DFT results

We ran harmonic transition-state theory on r2SCAN+rVV10//rev-vdW-DF2 on the surface reaction SiH2Cl2_ads → SiH2Cl_ads + Cl_ads on Ti5Si3(0001), Si/Ti termination (remark: the same calculation in rev-vdW-DF2 missed its lab check on barriers; run without spin, with rev-vdW-DF2's change with spin added; the program warned about an electronic state; the barrier may be too low, as DFT didn't follow the whole path; it probably has a faster way to split) and found that its log10 of the forward rate constant in s⁻¹ (200 °C) is 12.0, its log10 of the forward rate constant in s⁻¹ (300 °C) is 12.1, its log10 of the forward rate constant in s⁻¹ (400 °C) is 12.2, its log10 of the backward rate constant in s⁻¹ (300 °C, per site at unit coverages) is -3.1 and its log10 of the reaction probability per collision from the gas (300 °C) is 0.0.

We ran harmonic transition-state theory on r2SCAN+rVV10//rev-vdW-DF2 on the reaction AlH3F* → AlH3* + F* on Ru(0001) (remark: the same calculation in rev-vdW-DF2 missed its lab check on barriers) and found that its log10 of the forward rate constant in s⁻¹ (200 °C) is -9.4, its log10 of the forward rate constant in s⁻¹ (300 °C) is -5.5, its log10 of the forward rate constant in s⁻¹ (400 °C) is -2.7 and its log10 of the backward rate constant in s⁻¹ (300 °C, per site at unit coverages) is 11.3.

We ran harmonic transition-state theory on rev-vdW-DF2 on dissociation of adsorbed SiF3I into SiF3* and I* on Si-terminated C54 TiSi2(111) (remark: this method missed its lab check on barriers) and found that its log10 of the forward rate constant in s⁻¹ (200 °C) is 10.0, its log10 of the forward rate constant in s⁻¹ (300 °C) is 10.4, its log10 of the forward rate constant in s⁻¹ (400 °C) is 10.7, its log10 of the backward rate constant in s⁻¹ (300 °C, per site at unit coverages) is 1.7 and its log10 of the reaction probability per collision from the gas (300 °C) is -3.4.

When NH3* + F* → NH2* + HF* on TiN(100) (N/Ti termination) is calculated with harmonic transition-state theory on RPBE//rev-vdW-DF2 (remark: freeing the products takes more than this barrier; a lower minimum lies just before the saddle; a reactant or product has no intact minimum), the log10 of the forward rate constant in s⁻¹ (200 °C, per site at unit coverages) is -4.4, the log10 of the forward rate constant in s⁻¹ (300 °C, per site at unit coverages) is -1.3 and the log10 of the forward rate constant in s⁻¹ (400 °C, per site at unit coverages) is 0.9.

We ran harmonic transition-state theory on optB88-vdW//rev-vdW-DF2 on loss of one H atom from adsorbed CH3CH2CH2 to the surface, forming CH3CH2CH* and H*, on Al-terminated Al3Ta(110) (remark: the same calculation in rev-vdW-DF2 missed its lab check on barriers) and found that its log10 of the forward rate constant in s⁻¹ (200 °C) is -3.6, its log10 of the forward rate constant in s⁻¹ (300 °C) is -0.8, its log10 of the forward rate constant in s⁻¹ (400 °C) is 1.2 and its log10 of the backward rate constant in s⁻¹ (300 °C, per site at unit coverages) is 3.4.

When loss of one F atom from adsorbed SiCl2F to the surface, forming SiCl2* and F*, on Si-terminated TaSi2(10-12) is calculated with harmonic transition-state theory on r2SCAN+rVV10//rev-vdW-DF2 (remark: the same calculation in rev-vdW-DF2 missed its lab check on barriers; the saddle has no imaginary mode on a rigid slab), the log10 of the forward rate constant in s⁻¹ (200 °C) is 10.0, the log10 of the forward rate constant in s⁻¹ (300 °C) is 10.5 and the log10 of the forward rate constant in s⁻¹ (400 °C) is 10.8.

When the reaction Cu(hfac)(cod)* + H* → Cu(cod)* + Hhfac* on Al-terminated θ-CuAl2(001) (Hhfac: hexafluoroacetylacetone (enol), cod: 1,5-cyclooctadiene, hfac: hexafluoroacetylacetonate) is calculated with harmonic transition-state theory on optB88-vdW//rev-vdW-DF2 (remark: the same calculation in rev-vdW-DF2 missed its lab check on barriers; a bond is so stretched that an adsorbate may be little more than its pieces; the barrier may be far too high, as the path may not begin at the reactant's lowest pose; only an estimate, as no saddle converged), the log10 of the forward rate constant in s⁻¹ (200 °C, per site at unit coverages) is 2.7, the log10 of the forward rate constant in s⁻¹ (300 °C, per site at unit coverages) is 4.4 and the log10 of the forward rate constant in s⁻¹ (400 °C, per site at unit coverages) is 5.6.

We ran harmonic transition-state theory on r2SCAN+rVV10//rev-vdW-DF2 on the dissociation step *Mo(CH2CHCHCH2)(CH2CHCCH2) → *Mo(CH2CHCHCH2) + *CH2CHCCH2 on the (110) facet of Mo (remark: the same calculation in rev-vdW-DF2 missed its lab check on barriers; the barrier may be far too high, as the path may not begin at the reactant's lowest pose) and found that its log10 of the forward rate constant in s⁻¹ (200 °C) is -0.1, its log10 of the forward rate constant in s⁻¹ (300 °C) is 2.4, its log10 of the forward rate constant in s⁻¹ (400 °C) is 4.2 and its log10 of the backward rate constant in s⁻¹ (300 °C, per site at unit coverages) is -1.2.

We ran harmonic transition-state theory on optB88-vdW//rev-vdW-DF2 on the reaction chd* → cyclo[CH2CHCHCHCHCH]* + H* on Si-terminated tetragonal MoSi2(112) (chd: 1,3-cyclohexadiene) (remark: the same calculation in rev-vdW-DF2 missed its lab check on barriers) and found that its log10 of the forward rate constant in s⁻¹ (200 °C) is 0.5, its log10 of the forward rate constant in s⁻¹ (300 °C) is 2.9, its log10 of the forward rate constant in s⁻¹ (400 °C) is 4.6, its log10 of the backward rate constant in s⁻¹ (300 °C, per site at unit coverages) is 3.0 and its log10 of the reaction probability per collision from the gas (300 °C) is 0.0.

When the elementary step Al(CH3CH(CH2)CH3)2Cl* → Al(CH3CH(CH2)CH3)2* + Cl* over the Al–Ir-terminated (110) surface of IrAl is calculated with harmonic transition-state theory on r2SCAN+rVV10//rev-vdW-DF2 (remark: the same calculation in rev-vdW-DF2 missed its lab check on barriers; an adsorbate has partly split; the saddle has no imaginary mode on a rigid slab; the saddle is mainly another motion than the bond's breaking), the log10 of the forward rate constant in s⁻¹ (200 °C) is 11.1, the log10 of the forward rate constant in s⁻¹ (300 °C) is 11.3 and the log10 of the forward rate constant in s⁻¹ (400 °C) is 11.5.

When the decomposition of CNH* to CN* and H* on the Sc/Si-terminated (010) surface of ScSi indexed with c < a < b is calculated with harmonic transition-state theory on RPBE//rev-vdW-DF2, the log10 of the forward rate constant in s⁻¹ (200 °C) is 5.4, the log10 of the forward rate constant in s⁻¹ (300 °C) is 6.9 and the log10 of the forward rate constant in s⁻¹ (400 °C) is 7.9.

When cyclo[C(O)CCHCH2CCHCHCH2]_ad + O_ad → cyclo[C(O)CCHCHCCHCHCH2]_ad + OH_ad on the (211) surface of Rh is calculated with harmonic transition-state theory on optB88-vdW//rev-vdW-DF2 (remark: the same calculation in rev-vdW-DF2 missed its lab check on barriers), the log10 of the forward rate constant in s⁻¹ (200 °C, per site at unit coverages) is 1.2, the log10 of the forward rate constant in s⁻¹ (300 °C, per site at unit coverages) is 3.2, the log10 of the forward rate constant in s⁻¹ (400 °C, per site at unit coverages) is 4.6 and the log10 of the backward rate constant in s⁻¹ (300 °C, per site at unit coverages) is -0.5.

We ran harmonic transition-state theory on r2SCAN+rVV10//rev-vdW-DF2 on the reaction Co(Me-amd)* + O* → Co(CH3NC(CH3)NCH2)* + OH* on Co(0001) (Me-amd: N,N'-dimethylacetamidinate) (remark: the same calculation in rev-vdW-DF2 missed its lab check on barriers) and found that its log10 of the forward rate constant in s⁻¹ (200 °C, per site at unit coverages) is -0.4, its log10 of the forward rate constant in s⁻¹ (300 °C, per site at unit coverages) is 1.9, its log10 of the forward rate constant in s⁻¹ (400 °C, per site at unit coverages) is 3.5 and its log10 of the backward rate constant in s⁻¹ (300 °C, per site at unit coverages) is -2.2.

When CHNH* → CH* + NH* on Si-terminated NiSi2(111) is calculated with harmonic transition-state theory on r2SCAN+rVV10//rev-vdW-DF2 (remark: the same calculation in rev-vdW-DF2 missed its lab check on barriers; the surface itself rearranges), the log10 of the forward rate constant in s⁻¹ (200 °C) is -8.2, the log10 of the forward rate constant in s⁻¹ (300 °C) is -4.4, the log10 of the forward rate constant in s⁻¹ (400 °C) is -1.8 and the log10 of the backward rate constant in s⁻¹ (300 °C, per site at unit coverages) is 2.4.

We ran harmonic transition-state theory on r2SCAN+rVV10//rev-vdW-DF2 on the reaction cyclo[CH2CH2CHCHCH]* → CpH* + H* on Ni/Si-terminated NiSi(010) (axes b < a < c) (remark: the same calculation in rev-vdW-DF2 missed its lab check on barriers) and found that its log10 of the forward rate constant in s⁻¹ (200 °C) is 10.6, its log10 of the forward rate constant in s⁻¹ (300 °C) is 11.1, its log10 of the forward rate constant in s⁻¹ (400 °C) is 11.4 and its log10 of the backward rate constant in s⁻¹ (300 °C, per site at unit coverages) is 5.7.

When the reaction IrO(EtCp)* → Ir(EtCp)* + O* on Ir(111) is calculated with harmonic transition-state theory on rev-vdW-DF2 (remark: this method missed its lab check on barriers), the log10 of the forward rate constant in s⁻¹ (200 °C) is 8.4, the log10 of the forward rate constant in s⁻¹ (300 °C) is 9.4, the log10 of the forward rate constant in s⁻¹ (400 °C) is 10.1 and the log10 of the backward rate constant in s⁻¹ (300 °C, per site at unit coverages) is 6.2.